Computed values

crystal, space group, case, method, remark, result
initially bare (100) surface of ZrN after replacing 4.8 N per nm² with 2 O each, -, simulation cell with a 0.84 nm² cross-section parallel to the surface, r²SCAN+rVV10, "a rebuilt layer, which a real surface needn't reach", work function 3.37 eV; change in work function from the unmodified surface 1.08 eV
ZrSiO4, I41/amd, "N on O's site next to N on O's site, charge +1, spin 1/2, about C1 symmetry, nucleus: Si with 3 O at 1.62 Å and 1 N at 1.77 Å, 2.57 Å from the atom with the most spin", DD-PBE0 on HSE06 geometries, "a lower, rearranged state exists", atomic spin population (Voronoi partitioning) 0.027 electrons
rock-salt MgO with 4 Y for Mg and 2 Mg vacancies in 16 formula units, -, "lowest arrangement found, stress-free, space group C2, pseudocubic axes a ≤ b ≤ c, single domain at 0 K and fixed strain", LDA, "the same calculation in r2SCAN+rVV10 missed its lab check; r2SCAN+rVV10 misses the rise in permittivity seen in real (Be,Mg)O films", average static dielectric constant 22.1; static dielectric constant along a 11.1; static permittivity ε_b 27.7; c-axis static dielectric constant 27.7
Ga-Zn-O in the amorphous phase (Ga:Zn at. ratio 1:1), -, "O atom (bonded to 1 Ga and 3 Zn; 3.32 Å from the defect) at an O vacancy (charge 0; the missing O was bonded to 1 Ga and 2 Zn; nearest metals Zn at 1.4 Å, Ga at 1.7 Å, Zn at 1.9 Å, Ga at 3.1 Å and Ga at 3.4 Å)", r2SCAN, not checked against measurements; a learned potential made the glass; with the core hole its sign may differ, initial-state O 1s core-level binding energy shift relative to the O average in the defect-free film 0.02 eV; initial-state oxygen 1s core-electron binding energy minus that of the same atom without the defect 0.21 eV
SiH3 on the Si-terminated (112) surface of tetragonal WSi2 bearing 9.6 CO species per nm², -, 1.24 nm² of surface per periodic cell, rev-vdW-DF2, the surface itself rearranges; the layer rearranges into a lower form than its reference; an adsorbed state may be short-lived; the layer has a lower arrangement that the search missed; the search may have missed a lower arrangement of the layer; may include a further rebuilding of the surface; the layer is metastable, total net Bader charge summed over the adsorbate atoms 0.28 e; work function shift upon adsorption -0.24 eV; highest unscaled harmonic adsorbate frequency ω_max 2199 cm⁻¹
bixbyite In2O3, Ia-3, "Hf on the In site paired with N on the O site, charge 0, C1 symmetry, local vibrational mode: the only one", r2SCAN, -, fraction of the mode's kinetic energy localized on the defect's N atom 0.71; mode kinetic energy fraction on the larger contributor of 2 nearby O atoms 0.07; fraction of the mode's kinetic energy on a nearby O atom (smaller contribution of 2 such atoms) 0.06; angle between ⟨110⟩ and the displacement of the defect N atom 8 degrees
amorphous InGaZnO_x (In/Ga/Zn molar ratio 2/3/1), -, "Ga atom (bonded to 5 O; to 6 O without the defect; 2.20 Å from the defect) at an O vacancy (charge 0; the missing O was bonded to 2 In and 2 Ga; nearest metals Ga at 1.6 Å, In at 2.0 Å, In at 2.2 Å, Ga at 2.2 Å and Zn at 3.5 Å)", r2SCAN, such values missed their lab check; a learned potential made the glass, ⁷¹Ga quadrupolar coupling constant C_Q 17.8 MHz; electric-field-gradient (EFG) asymmetry η 0.73
"reaction of Ir(CH2CHCH2)(CO)3(g) with 3 O2(g) to give Ir(s), 3 CO2(g), 3 CO(g) and 5/2 H2(g)", -, -, ωB97M-V with measured sublimation enthalpies, this method missed its lab check, reaction enthalpy at 298 K -11.54 eV
4H-SiC, -, "Ti in an interstitial position, 4H, q = +2, S = 2/2, phonon–free-carrier scattering neglected, n_d = 1×10²⁰ cm⁻³", PBEsol (partly with r²SCAN force constants) + T-matrix and Boltzmann transport, "the same calculation in r2SCAN missed its lab check on dopants that give free carriers; the defect's scattering is probably a little low; leaves out scattering by the defect's spin or reorientation; from a small supercell, whose images affect the defect strongly; the force constants are rough", mean inverse phonon lifetime at 2 THz from defect-induced force-constant changes alone 0.087 ns⁻¹; mean inverse phonon lifetime at 3 THz from defect-induced force-constant changes alone 0.51 ns⁻¹; mean inverse phonon lifetime at 4 THz from defect-induced force-constant changes alone 1.9 ns⁻¹; mean inverse phonon lifetime at 6 THz from defect-induced force-constant changes alone 44 ns⁻¹; mean inverse phonon lifetime at 8 THz from defect-induced force-constant changes alone 99 ns⁻¹; mean inverse phonon lifetime at 12 THz from defect-induced force-constant changes alone 180 ns⁻¹
a bilayer of WSSe (Se-W-S from the bottom) on WSSe (S-W-Se from the bottom) midway between AbA BcB and AbA CaC stacking, -, "under a vertical pressure of 2 GPa, sites lettered from the bottom, anions in capitals", LDA, not checked against measurements, stacking energy (enthalpy) relative to AbA BcB 30.05 meV per unit cell; spacing of the atomic planes bounding the van der Waals gap 3.053 Å
amorphous InGaZnO_x (In/Ga/Zn molar ratio 1/4/1), -, "O atom (neighbours Ga at 1.81 Å (which has 4 O), Ga at 1.85 Å (4 O), Zn at 1.99 Å (5 O)), quenched structure 1, no defects, broadening of 1 eV, energy axis shifted so the ZnO peak matches experiment", r²SCAN with half a core hole, such values missed their lab check; a learned potential made the glass, O K-edge absorption threshold (taken at a cross-section of 0.25 Mb) 532.79 eV; absorption-weighted mean photon energy ⟨E⟩ at the O K edge from 528 to 548 eV 539.09 eV; O K-edge XAS peak position (1st of 2 peaks) 537.6 eV; position of the 2nd of 2 oxygen K-edge absorption peaks 542.3 eV
H-passivated Si(110) (one H per top Si atom) in which 9.6 H/nm² have been swapped for I, -, "removal of one surface atom as SiI4(g), simulation cell with a 1.25 nm² cross-section parallel to the surface", RPBE//r²SCAN+rVV10, "not checked against measurements; a rebuilt layer, which a real surface needn't reach; an upper bound", "E_removal (easiest site found, any ligands from the surface) -0.16 eV"
amorphous InGaZnO_x (In/Ga/Zn molar ratio 1/1/2), -, "Zn atom (bonded to 4 O; 2.55 Å from the defect) at interstitial H (charge -1; as a hydroxyl; nearest metals Zn at 2.5 Å, Zn at 2.6 Å, Ga at 2.7 Å, In at 2.9 Å and Zn at 3.0 Å)", LAK on r²SCAN geometries, "such values missed their lab check; a learned potential made the glass; metals trap two of the electrons, and in HSE06 such forms are almost never as stable as charge +1; includes a lasting rearrangement of the glass", electric quadrupole interaction constant C_Q(⁶⁷Zn) 19.0 MHz
RuTi, Pm-3m, "Ni diffusion by exchange with a vacancy, substituting for Ti, as a complex with a vacant Ti site", PBEsol on r²SCAN geometries, not checked against measurements; an upper bound; activation energies built on it missed their lab check, "activation energy for migration in three dimensions 2.65 eV; peak energy of the highest impurity–vacancy exchange step, measured from the most strongly bound impurity–vacancy pair 2.30 eV"
Rh, Fm-3m, "Ti_Rh + O_i defect complex, separated by 3.19 Å, 2 host atoms adjacent to both, 4 Rh around O, 108-site supercell", r2SCAN, "not checked against measurements; the interaction reaches far, so further shells and periodic images may matter", binding energy of the complex (positive if association is favoured) -0.058 eV
the reaction ZrCp2* → Zr(Cp)* + (Cp)* on Al-terminated D023-ZrAl3(110), -, -, optB88-vdW//rev-vdW-DF2, the same calculation in rev-vdW-DF2 missed its lab check; the saddle is mainly another motion than the bond's breaking, reaction barrier measured from the adsorbed reactant 0.26 eV